CuAu-ordered Ga$_{0.5}$Al$_{0.5}$As [P$\bar{4}$m2, #115], Ta replacing Ga, an ordered alloy
functional: HSE06
full width at half maximum of the emission band at 300 K for electron capture at charge +1: 0.20 eV

gaseous nPrOH⁺, doublet, cation of: 1-propanol
functional: ωB97X-D3(BJ)
max. Hirshfeld spin population per CH$_2$ group: 0.35
unpaired spin population on the OH group from Hirshfeld analysis: 0.28

a-Ga-Zn-O (cation ratio Ga:Zn = 1:1), O atom (bonded to 1 Ga and 3 Zn; 2.39 Å from the defect) at an O vacancy (charge +2; the missing O was bonded to 2 Ga and 1 Zn; nearest metals Ga at 1.9 Å, Ga at 2.0 Å, Zn at 2.2 Å, Zn at 3.1 Å and Ga at 3.2 Å)
functional: HSE06 on r2SCAN geometries
remark: such values missed their lab check; a learned potential made the glass
NQCC C_Q for ¹⁷O: -3.48 MHz

Ge-Ge bond oxidation by aqueous H$_2$SO$_5$ in wet etching of germanium (modeled as a GeH$_2$(GeH$_3$)-GeH$_3$ cluster), 3 further explicit waters, etchant at 1 mol/L, its parts already together, one-step oxidation
functional: LC-ωPBE-D3(BJ)/SMD//B3LYP-D4
remark: this method missed its lab check
Gibbs free energy of association of the separated reactants into the reactant complex at 25 °C: 25.2 kJ mol⁻¹
Gibbs energy of the transition state relative to the separated reactants (2 Ge-O bonds form, Ge-Ge breaks and O-O breaks, 25 °C): 168.1 kJ/mol
relative free energy of the product complex (PC) at 25 °C, with the sum of the isolated reactants set to zero: -358.4 kJ mol⁻¹

*SiF$_4$ → *SiF$_3$ + *F over Mo(321)
functional: r2SCAN+rVV10//rev-vdW-DF2
remark: the same calculation in rev-vdW-DF2 missed its lab check; the saddle is mainly another motion than the bond's breaking
forward barrier E$_a$,fwd, referenced to the adsorbed reactant: 0.09 eV
saddle-point energy with respect to the gaseous reactant: -0.34 eV

wurtzite GaN co-doped with Zn (4.17% of cation sites) and Zr (4.17% of cation sites), stress-free, one quasi-random Ga44Zn2Zr2N48 cell
functional: r2SCAN+rVV10
remark: not checked against measurements
piezoelectric coupling coefficient k$_t$^2: 2.2 %

hydroxylated α-Al2O3(0001), with 15.3 bridging OH per nm², band of the O-H stretch of OH bonded to two Al (the lower in wavenumber of 2 such; one mode per cell) at the reacting site before the step O-H* + MoCl5 → O-MoCl4* + HCl, 1.4 nm² cell
functional: rev-vdW-DF2
remark: such values missed their lab check in r2SCAN+rVV10
harm. freq.: 3672 cm⁻¹

amorphous indium gallium zinc oxide with an atomic ratio of In:Ga:Zn = 2:1:1, In atom (bonded to 6 O at 2.05 to 2.31 Å), defect-free, quenched sample 7
functional: LAK on r2SCAN geometries
remark: such values missed their lab check, which had only other elements; a learned potential made the glass
indium-115 quadrupolar coupling C_Q: -292 MHz

otherwise H-covered 3C-SiC(001)-2×1, cell's unreacted Si-H bonds (13, held in place) around the step C2H2(g) → C2H2* (at the two atoms of one dimer (bare Si and bare Si)), 1.5 nm² cell
functional: PBEsol Born charges
remark: not checked against measurements; the product may have lower forms; rough, from few k-points
total IR int. of their str. modes (after step, out-of-plane E-field): 127 km/mol

bare W(110), reaction [C2H5O]* + HfCp(NMe2)3 → NMe2* + [C2H5O]Hf(C5H5)(NMe2)2 (HfCp(NMe2)3 = (cyclopentadienyl)tris(dimethylamido)hafnium) at a full inhibitor layer of ethanol (bound by EtOH → C2H5O* + ½ H2; 6.7 per nm²), less one molecule per cell,, 1.48 nm² cell, gas at 10 Pa
functional: transition-state theory on rev-vdW-DF2//r2SCAN+rVV10
remark: not checked against measurements; a structure isn't fully relaxed; from a constrained structure, not a true saddle; its electronic state is in doubt; the reference layer relaxed to a lower form; with estimated vibrations
log10 of the forward rate constant from the adsorbed state (s⁻¹) at 250 °C: -31.1

Si(100)(2×1) with 0.5 ML NH$_2$ and 0.5 ML H paired on each dimer, with NH$_2$ confined to one side of the row, Si atom (bonded to 2 H and 2 Cl, and to N of the surface) of intact adsorbed SiH2Cl2, coverage 0.85 per nm²
functional: r2SCAN on r2SCAN+rVV10 geometries
remark: at best metastable, as a reacted form is lower
ground-state q$_{Bader}$(Si): 2.76 e
Bader charge of Si with the core hole (hole charge included): 1.97 e
number of electrons gained by the adsorbate on core-hole formation from Bader analysis, which overestimates the charge transfer: 0.32

one boron atom incorporated on the silicon sublattice of CoSi$_2$ at 1.9 Å below the Co/Si-terminated (110) face
functional: BEEF-vdW on rescaled rev-vdW-DF2 geometries
remark: the same calculation in rev-vdW-DF2 missed its lab check on pure metals
substitution energy E$_{sub}$ with BH$_3$ gas minus 3/2 H$_2$ as the B reservoir and solid Si as the Si reservoir: 0.20 eV
segregation energy relative to the equivalent site 3.8 Å below the surface (negative if this site is favored): -0.22 eV

isolated Ru⁰–Sb⁰ atom pair, lowest electronic state found, classical scattering by the repulsive part of the potential, Sb striking Ru at rest, by laboratory energy
functional: scalar-relativistic r2SCAN
remark: not checked against measurements
cross-section for nuclear stopping at an energy of 220 eV: 584 eV Å²
cross-section for nuclear stopping at an energy of 661 eV: 1130 eV Å²
cross-section for nuclear stopping at an energy of 2205 eV: 2090 eV Å²
cross-section for nuclear stopping at an energy of 6614 eV: 3440 eV Å²

gaseous carbon monoxide (CO), O atom (bonded to C), isolated molecule
functional: r2SCAN+rVV10
bond distance R(O–C): 1.13 Å

an isolated pair of neutral Li and Tc atoms, lowest electronic state found, relative to the separate atoms
functional: scalar-relativistic CCSD(T)
remark: not checked against measurements
interatomic potential at 0.35 Å: 798.6 eV
interatomic potential at 0.4 Å: 565.3 eV
interatomic potential at 0.45 Å: 407.1 eV
interatomic potential at 0.5 Å: 298.9 eV
interatomic potential at 0.6 Å: 170.3 eV
interatomic potential at 0.7 Å: 102.8 eV

reaction Al(C2H5)2(EtCp)* → Al(C2H5)2* + (EtCp)* on Al-terminated RuAl(100)
functional: harmonic transition-state theory on rev-vdW-DF2
remark: this method missed its lab check on barriers; no saddle, and the path may rise further
200 °C forward rate constant, log10(k/s⁻¹): 11.8
300 °C forward rate constant, log10(k/s⁻¹): 11.9
400 °C forward rate constant, log10(k/s⁻¹): 12.1
log10 of the site-normalized backward rate constant in s⁻¹ at unit coverages, 300 °C: 11.2
reactive sticking coefficient at 300 °C (log10): 0.0

a-In-Ga-O (cation ratio In:Ga = 1:5), O atom (of a hydroxyl; neighbours Ga at 1.94 Å (which has 5 O), In at 2.18 Å (5 O); H at 0.965 Å; 0.96 Å from the defect) at interstitial H (charge -1; as a hydroxyl; nearest metals Ga at 2.4 Å, Ga at 2.7 Å, In at 2.7 Å, Ga at 2.9 Å and Ga at 3.6 Å)
functional: HSE06 ΔSCF on r2SCAN geometries
remark: a learned potential made the glass; metals trap two of the electrons, and in HSE06 such forms are almost never as stable as charge +1; includes a lasting rearrangement of the glass; without the cell's charged background, about 0.2 eV higher per unit of positive charge
O 1s core-level shift (CLS) from the mean O binding energy in the pristine film: 0.79 eV

adsorbed Ta(CH$_3$)$_2$Cl on Si-terminated TaSi$_2$(10$\bar{1}$2)
functional: rev-vdW-DF2
remark: the surface itself rearranges
Ta-Cl bond length of the adsorbed species: 2.49 Å

bare Ru(0001), reaction Ru(tmm)(CO)3 → C7H5O3Ru* + H* (by C-H scission; Ru(tmm)(CO)3 = tricarbonyl(trimethylenemethane)ruthenium) at a full inhibitor layer of trimethylamine (bound by NMe3 → C3H8N* + ½ H2; 3.2 per nm²), less one molecule per cell,, 1.57 nm² cell, gas at 10 Pa
functional: transition-state theory on r2SCAN+rVV10
remark: not checked against measurements; from a constrained structure, not a true saddle; other bonds change too; the rate leaves out the wait in a deeper state, so may be far too fast; the top may be a constrained point on the way into the layer; with estimated vibrations
Arrhenius activation energy E$_a$ with the adsorbed state as initial state, T = 250 °C: 0.32 eV
log10 A (s⁻¹), reaction from the adsorbed state, 250 °C: 12.8
log10 of the forward rate constant from the adsorbed state (s⁻¹) at 250 °C: 9.8
lg(k$_{rev}$/s⁻¹), T = 250 °C: -19.8
log10 of the fraction of impinging molecules that react at 250 °C: -1.0

CsCl-type IrAl(110) carrying a lone Ti adsorbate in every surface cell, 101 Å² surface cell
functional: r2SCAN
remark: not checked against measurements; a wider cell would probably scatter more
share of surface-reflected electrons that conserve k∥: 0.90
electron band-switching probability on reflection: 0.06

a-In-Ga-O (cation ratio In:Ga = 1:2), In atom (bonded to 5 O; 3.36 Å from the defect) at an O vacancy holding one H (charge -1; as H on metal; the missing O was bonded to 2 In and 2 Ga; nearest metals Ga at 1.9 Å, Ga at 2.4 Å, In at 2.5 Å, In at 2.6 Å and In at 2.7 Å)
functional: r2SCAN
remark: not checked against measurements; a learned potential made the glass; metals trap two of the electrons, and in HSE06 such forms are almost never as stable as charge +1; without the cell's charged background, about 0.2 eV higher per unit of positive charge; with the core hole its sign may differ
ΔE$_B$(In 1s, initial state) with respect to the pristine-film In average: 0.20 eV
initial-state chemical shift of the In 1s XPS binding energy from the same atom's defect-free value: 0.07 eV

gas-phase dissociative electron attachment e⁻ + WF5(OSiMe3) → WF5 + OSiMe3⁻
functional: ωB97M-V//ωB97X-D3(BJ)
remark: not checked against measurements
thermochemical threshold E$_{th}$(0 K): 1.66 eV

SiH(NMe2)3 adsorbed on a free monolayer of MoS2, coverage 0.72 per nm², intact
functional: r2SCAN+rVV10
remark: not checked against measurements
adsorbate binding energy E$_b$ (more negative = stronger binding): -0.59 eV

silicon nitride wet-etch step in which water, aided by HF, cleaves the Si-N bond of the model cluster Si(NH$_2$)$_3$-NHSiH$_3$ in aqueous solution, 3 further explicit waters, etchant at 1 mol/L, associative path
functional: ωB97M-V/SMD//B3LYP-D4
remark: this method missed its lab check; ωB97M-V's Si-N barriers are far below those from measured etch rates
effective activation Gibbs energy at 25 °C (maximum rise above the lowest preceding minimum, reactants included): 30.1 kJ mol⁻¹
log10 of the Eyring rate constant per bond (s⁻¹) at 25 °C and 1 M etchant: 7.5
base-10 logarithm of the second-order rate constant per bond in L/(mol·s) from the Eyring equation at 25 °C and infinite dilution: 8.2